[AM05] Cs2RuCl6 (Fm-3m), (110) surface, 7.2 Å film: net moment = 0.22 μB per atom
[GGA-PBEsol] tetragonal GdNbO4: net moment = 1.17 μB per atom
[r²SCAN] (001)-oriented Cr2Fe surface (Fmmm, #69), 11.9 Å thick (remark: doubtful: the cells may be in different spin or electronic states, so their differences needn't come from the stated change): net moment = 0.75 μB per atom
[r²SCAN] Fe5Co3Pt2 (P4/mmm): net moment = 2.17 μB per atom
[HSE] (100)-oriented Co3PtPd2 surface (C2/m, #12), 21.9 Å thick: net moment = 1.24 μB per atom
[r2SCAN+rVV10] NiS6F2 (C2/m, #12) (remark: not the ground state): net moment = 0.22 μB per atom
[GGA-PBEsol] Ce2Ni2Sn (Immm, #71): net moment = 0.11 μB per atom
[r²SCAN] (100)-oriented ZrCo2P2 surface (I4/mmm, #139), 3.7 Å thick: net moment = 0.02 μB per atom
[GGA-PBEsol] TiAgIn (C2/m): net moment = 0.11 μB per atom
[GGA-PBEsol] HoPtSi (Pnma), (100) surface, 3.5 Å film: net moment = 1.18 μB per atom
[HSE] Pt4Ni4Ga (I4/mmm, #139): net moment = 0.48 μB per atom
[GGA-PBEsol] U2Co2Al (P4/mbm), (100) surface, 7.0 Å film: net moment = 0.44 μB per atom